Simulation summary

BaBe2As2 in P-3m1 / r2SCAN / formation energy: -0.7 eV per atom
Li4Mn3GeP2 in P4mm / r2SCAN / formation energy: -0.6 eV per atom
K4CrAgAs3 in P2_1/m / r2SCAN / formation energy: -0.5 eV per atom
Ni9O10 in P-1 / r²SCAN+U / formation energy: -1.1 eV per atom
LiRh2Ir in Imm2 / PBE / formation energy: -0.1 eV per atom
C5H2NCl5 in P1 / r²SCAN+D4 / formation energy: -0.1 eV per atom
W3Tc in Pm-3n / r2SCAN / formation energy: 0.1 eV per atom
CaCu2S2 in P-3m1 / r2SCAN / formation energy: -1.1 eV per atom
SrBiSb in P2_1/m / r2SCAN / formation energy: -0.8 eV per atom
K2CN2 in C2/m / r2SCAN / formation energy: -0.6 eV per atom
Cu2CdSnTe4 in I-4 / r²SCAN+rVV10 / formation energy: -0.2 eV per atom
Li2Cu5S5 in P3m1 / r2SCAN / formation energy: -0.6 eV per atom
monoclinic Sr2ZnWO6 / r²SCANh / formation energy: -2.7 eV per atom
Pt2Sn3 in P63/mmc / r2SCAN / formation energy: -0.5 eV per atom
Rb2Te2 in P4/mbm / r²SCAN+rVV10 / formation energy: -1.0 eV per atom
Lu2Fe2Ga2C in C2/m / r2SCAN / formation energy: -0.5 eV per atom
Sr3Fe2TeO9 in P-3c1 / r2SCAN / formation energy: -2.3 eV per atom
FeNbBr6 in P-31m / PBE+U / formation energy: -0.8 eV per atom
LaFeO4 in I4_1/amd / r2SCAN / formation energy: -2.3 eV per atom
TiWP2 in P63/mmc / r2SCAN / formation energy: -0.9 eV per atom
CuNi2(HPO4)2(OH)2 in P2_1/c / r2SCAN / formation energy: -1.6 eV per atom
NaLuF4 in I4_1/a / PBE / formation energy: -3.6 eV per atom
MgMo2O4 in Fd-3m / r²SCAN+U+rVV10 / formation energy: -2.3 eV per atom
Sr3YCo2O8 in Amm2 / r2SCAN / formation energy: -2.5 eV per atom
Pa3TiSb5 in P6_3/mcm / r²SCAN+rVV10 / formation energy: -0.7 eV per atom
W2NiB2 in P4/mbm / r2SCAN / formation energy: -0.4 eV per atom
PtSnS in Pca2_1 / vdW-DF3-opt2 / formation energy: -0.6 eV per atom
ErRh2Si in I4_1/amd, spin polarisation off / PBE / formation energy: -1.0 eV per atom
Ag5Fe3O8 in R-3m / r²SCAN+U / formation energy: -0.9 eV per atom
spinel HgCr2O4 / r²SCAN+U+rVV10 / formation energy: -1.8 eV per atom
LuPdGe in Pnma / r2SCAN / formation energy: -1.0 eV per atom
NiPd6Tl in P4/mmm / r2SCAN / formation energy: -0.1 eV per atom